cubic diamond (carbon), Tiᵢ migration, path: the lowest for long-range travel, charge 0 | HSE06 (remark: the same calculation in r2SCAN missed its lab check) | migration volume (positive if pressure raises the barrier): 0.1 Å³ | dE_m/dε for in-plane biaxial strain, (001) plane (ε > 0 in tension): -6 meV/% | smallest signed change in migration barrier per unit tensile strain over all orientations, uniaxial stress along [110]: -261 meV/% | largest (most positive) strain coefficient of the migration energy among orientations, under uniaxial tension along [110]: 255 meV/%
gaseous Ti(SiH3)4, name: tetrakis(silyl)titanium | ωB97M-V//ωB97X-D3(BJ) | energy change of the cation on relaxation from the neutral geometry (with rearrangement): -4.06 eV | anion energy change on optimisation from the neutral molecule's geometry: -0.37 eV
BaHg [Pm3̄m], crystal structure from r2SCAN | PBEsol + Boltzmann transport with a constant mean free path (remark: not checked against measurements) | three-axis-averaged transverse orbital Δρ/ρ(0) at Bℓ = 100 T nm (ℓ the mean free path): 0.38 % | three-axis-averaged transverse orbital Δρ/ρ(0) at Bℓ = 1000 T nm (ℓ the mean free path): 24 % | longitudinal orbital MR ratio [ρ(B) − ρ(0)]/ρ(0) at Bℓ = 100 T nm, three-axis mean: 0.069 % | longitudinal orbital MR ratio [ρ(B) − ρ(0)]/ρ(0) at Bℓ = 1000 T nm, three-axis mean: 2.9 %
hydroxylated m-HfO₂(1̄11), OH_t = 2.3 nm⁻² and OH_br = 2.3 nm⁻² (t = terminal, br = bridging), reaction O-H* + Hf(MeCp)2Me(OMe) → O-Hf(MeCp)Me(OMe)* + MeCpH (first ligand exchange), lateral cell area of 1.31 nm² | r2SCAN+rVV10 (remark: crowded by its periodic images) | q_B(reacting H, TS): 0.40 e | q_B(reacting Hf, TS): 2.51 e
CuAl₂ (copper dialuminide) [I4/mcm], P_Al center | r2SCAN (remark: not checked against measurements) | E_f − E_f,min for P sites, Cu-rich limit bounded by zero native defect formation energy: 0.00 eV | E_f − E_f,min for P sites, Al-rich limit bounded by zero native defect formation energy: 0.34 eV | formation energy above that of the most favorable P site, for chemical potentials at the middle of their allowed range: 0.00 eV
TiN (titanium(III) nitride) [Fm3̄m], bound S–vacancy pair, with the vacancy on the Ti site,, S coordinated by 2 N, vacancy formation energy included, S from H₂S releasing H₂, removed Ti referenced to elemental Ti | PBEsol on rescaled r2SCAN geometries (remark: not checked against measurements) | solution energy without ZPE correction: 8.51 eV | impurity solution energy after r2SCAN zero-point correction: 8.44 eV
the aqueous cleavage of the Si-N bond of SiF3-NHSiH3 (a cluster model of silicon nitride) by HCl, 3 further explicit waters, etchant at 1 mol/L, its parts already together, an alternative to the lowest path found, associative path | LC-ωPBE-D3(BJ)/SMD//B3LYP-D4 (remark: this method missed its lab check; ωB97M-V's Si-N barriers are far below those from measured etch rates) | Gibbs energy of activation at 25 °C taken as the largest increase from the reactants or any preceding minimum: 67.2 kJ/mol
*Hf(NH)I₂ → *Hf(NH)I + *I on the Hf/N-terminated HfN(100) facet | harmonic transition-state theory on r2SCAN+rVV10//rev-vdW-DF2 (remark: the same calculation in rev-vdW-DF2 missed its lab check on barriers; the program warned about an electronic state) | log₁₀ of the forward rate constant k_f (s⁻¹) at 200 °C: 8.8 | log₁₀ of the forward rate constant k_f (s⁻¹) at 300 °C: 9.5 | log₁₀ of the forward rate constant k_f (s⁻¹) at 400 °C: 9.9 | lg(k_rev/s⁻¹) at 300 °C, site-normalised, unit coverages: 8.8
diamond cubic Si [Fd-3m], S on Si's site next to a vacancy of Si, charge -1, spin 1/2, about Cs symmetry, nucleus: Si with 4 Si at 2.36 to 2.40 Å, 4.14 Å from the atom with the most spin, mean of 2 alike | HSE06 (remark: sensitive to the k-mesh) | Voronoi atomic spin population ρ: 0.035 electrons | s contribution to the site's PAW-sphere spin magnetisation: 0.004 electrons | spin-up minus spin-down p occupation in the atom's PAW sphere: 0.011 electrons | integrated d spin density inside the atomic PAW sphere: 0.001 electrons
gas-phase reaction CH3NC(CH3)NCO → CH3NCCH2 + NHCO | transition-state theory on CCSD(T)//ωB97M-V with Lindemann falloff (remark: the same calculation in ωB97M-V missed its lab check on main-group rates) | log10 of the rate constant in s⁻¹ at 300 °C in 100 Pa of N₂: -2.6
gaseous Co(O2CH), name: (formato)cobalt | B2GP-PLYP-D3(BJ)//ωB97X-D3(BJ) (remark: not checked against measurements; spin-contaminated; an electronic state is unsure) | ionisation energy (vertical): 7.46 eV | AIE: 7.26 eV | VEA: 1.20 eV | adiabatic electron affinity (rearranged anion): 1.56 eV | vertical detachment energy (VDE) of the structurally rearranged anion: 2.03 eV
interstitially incorporated O₂ molecule in amorphous InGaZnO₄ prepared by melt quenching at 270 K/ps, void-adjacent site whose q = 0 configuration is triplet O₂ with neither O metal-bound | HISS (remark: a learned potential made the glass; not checked against measurements, and a related check on crystals missed; one site in one model; includes a lasting rearrangement of the glass) | (0/2−) transition level below the conduction band: 0.89 eV | (0/1−) acceptor level below the conduction band: 1.08 eV | (1−/2−) double acceptor level below the conduction band: 0.70 eV
B substituting for Sn in free-standing monolayer 1T-SnS₂ | r2SCAN+rVV10 + spin-orbit coupling (remark: the same atoms are lower as another defect; such values missed their lab check) | (2+/1+) double donor level above the valence band: -0.15 eV | (2+/1+) double donor level below the conduction band: 2.10 eV | defect level ε(+2/+1) with respect to the vacuum level: -7.26 eV
bare Cu2O(111) | r2SCAN ΔSCF on r2SCAN+rVV10 geometries (remark: its lab check passed, but had no case like this; another termination may be more stable; the surface is metastable, as it has a lower form; its calibration, in a metal, may not carry over) | bulk-like Cu 2p3/2 binding energy at about 4 Å depth (vacuum-level reference, calibrated using one measured line): 937.39 eV
gas-phase CuCl + CH₄ → CuH(CH₃)Cl oxidative addition transition state, reaction path with spin multiplicity 3 | ωB97X-D3(BJ) | C···H separation in the bond undergoing cleavage: 1.74 Å | C-H Mayer bond order (breaking bond): 0.17 | length of the forming Cu–C bond: 2.79 Å | MBO(Cu···C) for the bond being formed: 0.21 | length of the forming Cu–H bond: 1.53 Å | MBO(Cu···H) for the bond being formed: 0.83
gas-phase dissociation AsH(vinyl) → AsH + C2H3 | B2GP-PLYP-D3(BJ)//ωB97X-D3(BJ) (remark: not checked against measurements) | BDE at 0 K: 2.98 eV
wurtzite Al₀.₆₇Sc₀.₃₃N with 8.33% B on the cation sublattice, (0001) growth plane, -1% biaxial strain, one quasi-random Al₂₈Sc₁₆B₄N₄₈ simulation cell, free of domain walls | LDA (remark: the same calculation in r2SCAN+rVV10 missed its lab check) | piezoelectric strain coefficient d33,f of a clamped thin film, normal to the film plane: 10.04 pm/V
wurtzite aluminium nitride, Ce_Al center, q = +1, defect density 1×10²⁰ cm⁻³, without phonon-carrier scattering, orientational average | HSE06 (partly with r2SCAN force constants) + T-matrix and Boltzmann transport (remark: the same calculation in r2SCAN missed its lab check on dopants that give free carriers; the defect's scattering is probably a little low) | κ_L reduction at 300 K: 68 % | excess thermal resistivity at 300 K: 6.1 m K/kW
substitutional Br at the Nb site 0.7 Å below the Si-terminated NbSi₂(101̄2) surface, off-site relaxation of Br | BEEF-vdW on rescaled rev-vdW-DF2 geometries (remark: the same calculation in rev-vdW-DF2 missed its lab check on pure metals; a host atom moved far off its site) | Br-for-Nb substitutional energy with μ(Br) = E(HBr, gas) − ½E(H₂, gas) and μ(Nb) = E(solid Nb) per atom: 0.85 eV
a-InGaZnO (In:Ga:Zn = 2:1:2), O atom (neighbours Ga at 1.95 Å (which has 5 O), Zn at 1.99 Å (3 O), Zn at 2.10 Å (6 O), Zn at 2.25 Å (5 O); 3.06 Å from the defect) at an O vacancy holding one H (charge 0; as H on metal; the missing O was bonded to 2 In and 2 Zn; nearest metals Zn at 1.9 Å, In at 2.1 Å, In at 2.3 Å, Zn at 2.4 Å and Ga at 2.7 Å) | HSE06 on r2SCAN geometries (remark: not checked against measurements; a learned potential made the glass; it may ionize in a larger cell; this form is never the stable one in HSE06) | Fermi contact coupling A_iso of ¹⁷O: -79.0 MHz | smallest-magnitude ¹⁷O A-tensor principal component: -62.0 MHz | ¹⁷O hyperfine tensor eigenvalue of second-largest magnitude: -62.0 MHz | largest-magnitude principal component of the oxygen-17 hyperfine interaction: -112 MHz
gaseous CoMe(CO)2, name: dicarbonyl(methyl)cobalt | ωB97M-V//ωB97X-D3(BJ) (remark: spin-contaminated) | anion energy change on optimisation from the neutral molecule's geometry: -0.28 eV
TaN(001)/m-HfO₂(001)/TaN(001) stack, O atom (bonded to 2 Hf at 1.91 to 1.94 Å with an angle of 134°; 3.2 Å into the monoclinic HfO2(001) from the electrode's outer plane) in a stack | PBEsol ΔSCF on r2SCAN geometries (remark: atoms' shifts narrowly missed their lab check; one small model of the interface; the stack has a lower, rebuilt form; the shift's zero is unsure by a few tenths of an eV) | ΔE_B(O 1s) relative to the m-HfO₂(001) average taken 3–5.5 Å from the metal electrode: -0.73 eV | initial-state contribution to the O 1s core-level shift relative to the mean line position 3 to 5.5 Å from the metal in monoclinic HfO₂(001): -0.76 eV | final-state contribution to the O 1s core-level shift relative to the mean line 3 to 5.5 Å from the metal in monoclinic HfO₂(001): 0.03 eV
pristine C54 TiSi₂(001), B atom (bonded to 3 F, and to Si of the surface) of intact adsorbed BF3, 0.64 nm⁻² coverage | r2SCAN on r2SCAN+rVV10 geometries (remark: the thin slab distorts; the surface is metastable, as it has a lower form) | ground-state Bader charge of B: 1.35 e | final-state partial charge on B from Bader analysis, including the charge of the core hole: 1.12 e | screening electrons gained by the adsorbate with the core hole (Bader count, which overstates charge transfer): 0.68
orthorhombic Pca2_1 ZrO₂ with Al and Ce on 6.25% and 3.12% of the cation sites and compensating V_O on 1.56% of the O sites, fully relaxed, single Zr₂₉Al₂CeO₆₃ SQS | r2SCAN+rVV10 | crystal volume per cation-sublattice site: 33.73 Å³ | avg. polar displacement of anions vs. ideal fluorite lattice sites: 0.240 Å